At the WC level, GaAlSbBi (P3m1, #156) (+1.5% (0001) biaxial strain) shows an energy relative to the unstrained structure of 4.240 meV per atom and an average of the two in-plane principal stresses (tension taken as positive) of 1.515 GPa.

According to PBEsol, InGaAlN3 (Cm, #8) (-1% (001) biaxial strain) has an energy relative to the unstrained structure of 2.459 meV per atom and an average of the two in-plane principal stresses (tension taken as positive) of -3.106 GPa.

According to PET-OMat-S (machine-learned potential), LiFeNbO4 (Imma) (+2.4% uniaxial strain along [100]) has an energy relative to the unstrained structure of 1.847 meV per atom and a σ_uniaxial (tensile > 0) of 2.012 GPa.

According to WC, MgZnO2 (R3m) (+1.5% biaxial strain in the (0001) plane) has an energy relative to the unstrained structure of 4.047 meV per atom and an average of the two in-plane principal stresses (tension taken as positive) of 3.452 GPa.

At the SevenNet-l3i5 (machine-learned potential) level, ordered W0.75Mo0.25O3 (P4/mmm, #123) (-3% axial strain along [001] at fixed cross-section) shows an energy relative to the unstrained structure of 25.42 meV per atom and a σ_uniaxial (tensile > 0) of -19.73 GPa.

At the PBE level, K2Ag2SeTe (P4mm) (+2% biaxial strain in the (001) plane) shows an energy relative to the unstrained structure of 2.589 meV per atom and an average of the two in-plane principal stresses (tension taken as positive) of 0.669 GPa.

According to PET-MAD-S 1.6 (machine-learned potential), TiVSi4 (Amm2) (+3.6% biaxial strain in the (001) plane, other dimensions held) has an energy relative to the unstrained structure of 39.89 meV per atom and an average of the two in-plane principal stresses (tension taken as positive) of 12.22 GPa.

At the PET-MAD-S 1.6 (machine-learned potential) level, Pt3Zn3SnSb (Pmm2, #25) (+1.5% (100) biaxial strain) (remark: doubtful: it relaxed to a cell whose proportions differ from the given one's by over 8%) shows an energy relative to the unstrained structure of 2.496 meV per atom and an average of the two in-plane principal stresses (tension taken as positive) of 1.505 GPa.

At the PBEsol level, In3P2As (P3m1, #156) (biaxially strained by -1.5% in the (0001) plane, cell otherwise fixed) shows an energy relative to the unstrained structure of 5.917 meV per atom and an average of the two in-plane principal stresses (tension taken as positive) of -2.456 GPa.

At the PET-OMat-S (machine-learned potential) level, ordered W0.5Mo0.5N (P3m1, #156) (biaxially strained by +3% in the (0001) plane, cell otherwise fixed) shows an energy relative to the unstrained structure of 45.02 meV per atom and an average of the two in-plane principal stresses (tension taken as positive) of 21.69 GPa.

At the SevenNet-l3i5+D3(BJ) (machine-learned potential) level, Zr2FeSe2S2 (Cm) (+1% biaxial strain in the (001) plane) shows an energy relative to the unstrained structure of 1.627 meV per atom and an average of the two in-plane principal stresses (tension taken as positive) of 1.303 GPa.

According to SevenNet-0 (machine-learned potential), Cs2SnCdI6 (P4/m, #83) (+1.5% (100) biaxial strain) has an energy relative to the unstrained structure of 1.561 meV per atom and an average of the two in-plane principal stresses (tension taken as positive) of 0.356 GPa.